DFT results

orthorhombic IrTlSe3 [Cmcm]; r2SCAN+rVV10; formation energy -0.35 eV/atom
cubic SF4 [I-43m]; r2SCAN+D4; density 2.37 g/cm³; energy above competing phases 133 meV/atom
cubic WLiCsO4 [F-43m]; r2SCAN+rVV10; magnetic moment 0.00 μB/atom
CdIn2SeS3 [Imm2]; r2SCAN; density 5.10 g/cm³; energy above competing phases 13 meV/atom; cohesive energy 3.25 eV/atom
Cs2PdBr5 [P4/mmm]; HSEsol; volume 37.2 Å³/atom
cubic MoSBr [F-43m]; r2SCAN+rVV10; theoretical gap's slope with the logarithm of the volume -1.87 eV; gap's slope with pressure 29.1 meV per GPa; theoretical least direct gap's slope with the logarithm of the volume -1.67 eV
rhombohedral FeKF3 [R-3m]; r2SCAN; magnetic moment 0.00 μB/atom
CaY3Se3 [Pm-3m]; r2SCAN; density 4.82 g/cm³; energy above competing phases 105 meV/atom; cohesive energy 4.85 eV/atom; states at Fermi level 0.36 per eV per atom